First-principles data

Q: What does DFT (r2SCAN) give for Sr2AuGa3 [P-6m2]?
A: The electric field gradient V_zz at Au is 28.8 ×10²¹ V/m² and the EFG asymmetry parameter η at the Au site is 0.00.

Task: estimate the DFT (r2SCAN) result for LaIr2Sn2 [I4/mmm].
Answer: electric field gradient V_zz at Ir -6.38 ×10²¹ V/m² and EFG asymmetry parameter η at the Ir site 0.00

Q: What does DFT (r2SCAN) give for LaPt2 [P6/mmm]?
A: The electric field gradient V_zz at Pt is 17.7 ×10²¹ V/m² and the EFG asymmetry parameter η at the Pt site is 0.00.

Task: estimate the DFT (r2SCAN) result for Sr2Cu3AuAs4 [P-4m2].
Answer: electric field gradient V_zz at Au -0.67 ×10²¹ V/m² and EFG asymmetry parameter η at the Au site 0.00

Q: What does DFT (r2SCAN) give for IrPd3Ge4 [Pm]?
A: The electric field gradient V_zz at Ir is -9.24 ×10²¹ V/m², the EFG asymmetry parameter η at the Ir site is 0.70, the size of the Ir NMR quadrupolar coupling C_Q is 182 MHz and the highest pure quadrupole resonance frequency of iridium is 98.3 MHz.

Task: estimate the DFT (r2SCAN) result for Pd3Pt2Au [P4/mmm].
Answer: electric field gradient V_zz at Pt -1.61 ×10²¹ V/m², EFG asymmetry parameter η at the Pt site 0.00, electric field gradient V_zz at Au 1.65 ×10²¹ V/m², EFG asymmetry parameter η at the Au site 0.00, size of the Au NMR quadrupolar coupling C_Q 21.8 MHz and highest pure quadrupole resonance frequency of gold 10.9 MHz

Q: What does DFT (r2SCAN) give for SrScIr4 [F-43m]?
A: The electric field gradient V_zz at Ir is -22.3 ×10²¹ V/m², the EFG asymmetry parameter η at the Ir site is 0.00, the size of the Ir NMR quadrupolar coupling C_Q is 439 MHz and the highest pure quadrupole resonance frequency of iridium is 220 MHz.

Task: estimate the DFT (r2SCAN) result for SrRhIrGa2 [I-4m2].
Answer: electric field gradient V_zz at Ir 24.5 ×10²¹ V/m², EFG asymmetry parameter η at the Ir site 0.00, size of the Ir NMR quadrupolar coupling C_Q 484 MHz and highest pure quadrupole resonance frequency of iridium 242 MHz

Task: estimate the DFT (r2SCAN) result for SrCa4Ir [Immm].
Answer: electric field gradient V_zz at Ir -23.1 ×10²¹ V/m² and EFG asymmetry parameter η at the Ir site 0.41

Q: What does DFT (r2SCAN) give for HfZrAuZn [Amm2]?
A: The electric field gradient V_zz at Au is 38.0 ×10²¹ V/m², the EFG asymmetry parameter η at the Au site is 0.06, the size of the Au NMR quadrupolar coupling C_Q is 502 MHz and the highest pure quadrupole resonance frequency of gold is 251 MHz.

Task: estimate the DFT (r2SCAN) result for VRu2Pt [P4/mmm].
Answer: electric field gradient V_zz at Ru 1.13 ×10²¹ V/m²

Task: estimate the DFT (r2SCAN) result for CuAuAl4 [P4/mmm].
Answer: electric field gradient V_zz at Au -9.48 ×10²¹ V/m², EFG asymmetry parameter η at the Au site 0.00, size of the Au NMR quadrupolar coupling C_Q 125 MHz and highest pure quadrupole resonance frequency of gold 62.7 MHz

Q: What does DFT (r2SCAN) give for SrPdAuGa2 [P4/nmm]?
A: The electric field gradient V_zz at Au is 8.00 ×10²¹ V/m², the EFG asymmetry parameter η at the Au site is 0.00, the size of the Au NMR quadrupolar coupling C_Q is 106 MHz and the highest pure quadrupole resonance frequency of gold is 52.9 MHz.

Q: What does DFT (r2SCAN) give for HfV2Pd9 [P4/mmm]?
A: The electric field gradient V_zz at V is -0.28 ×10²¹ V/m² and the EFG asymmetry parameter η at the V site is 0.00.

Q: What does r²SCAN+rVV10 give for Co3PtTe8 [C2/m]?
A: The electric field gradient V_zz at Pt is 5.02 ×10²¹ V/m² and the EFG asymmetry parameter η at the Pt site is 0.24.

Task: estimate the r²SCAN+U result for CuHgPtO4 [Imma].
Answer: electric field gradient V_zz at Hg -8.90 ×10²¹ V/m² and EFG asymmetry parameter η at the Hg site 0.92

Q: What does r²SCAN+rVV10 give for Pt3GeBi5 [P31m]?
A: The electric field gradient V_zz at Pt is 4.83 ×10²¹ V/m² and the EFG asymmetry parameter η at the Pt site is 0.68.

Q: What does DFT (r2SCAN) give for Rh8Ir2Pt [C2/m]?
A: The electric field gradient V_zz at Ir is -0.67 ×10²¹ V/m², the EFG asymmetry parameter η at the Ir site is 0.18, the size of the Ir NMR quadrupolar coupling C_Q is 13.2 MHz, the highest pure quadrupole resonance frequency of iridium is 6.61 MHz, the electric field gradient V_zz at Pt is -0.78 ×10²¹ V/m² and the EFG asymmetry parameter η at the Pt site is 0.59.

Q: What does DFT (r2SCAN) give for Zr5Pt3 [P63/mcm]?
A: The electric field gradient V_zz at Pt is 10.8 ×10²¹ V/m² and the EFG asymmetry parameter η at the Pt site is 0.45.

Task: estimate the DFT (r2SCAN) result for BaMgAu2 [R-3m].
Answer: electric field gradient V_zz at Au 20.8 ×10²¹ V/m², EFG asymmetry parameter η at the Au site 0.00, size of the Au NMR quadrupolar coupling C_Q 275 MHz and highest pure quadrupole resonance frequency of gold 138 MHz

Task: estimate the DFT (r2SCAN) result for CaRhIrGa2 [P4/nmm].
Answer: electric field gradient V_zz at Ir -4.86 ×10²¹ V/m², EFG asymmetry parameter η at the Ir site 0.00, size of the Ir NMR quadrupolar coupling C_Q 95.9 MHz and highest pure quadrupole resonance frequency of iridium 47.9 MHz

Task: estimate the DFT (r2SCAN) result for Y2HfInN [P4/mmm].
Answer: electric field gradient V_zz at In -6.43 ×10²¹ V/m², EFG asymmetry parameter η at the In site 0.00, size of the In NMR quadrupolar coupling C_Q 120 MHz, highest pure quadrupole resonance frequency of indium 20.0 MHz, electric field gradient V_zz at N -2.22 ×10²¹ V/m² and EFG asymmetry parameter η at the N site 0.00

Task: estimate the DFT (r2SCAN) result for IrGe2 [Cmce].
Answer: electric field gradient V_zz at Ir -3.55 ×10²¹ V/m², EFG asymmetry parameter η at the Ir site 0.09, size of the Ir NMR quadrupolar coupling C_Q 70.1 MHz and highest pure quadrupole resonance frequency of iridium 35.1 MHz

Task: estimate the DFT (r2SCAN) result for Sc2IrPdIn4 [Amm2].
Answer: electric field gradient V_zz at Ir 7.53 ×10²¹ V/m², EFG asymmetry parameter η at the Ir site 0.00, size of the Ir NMR quadrupolar coupling C_Q 149 MHz and highest pure quadrupole resonance frequency of iridium 74.3 MHz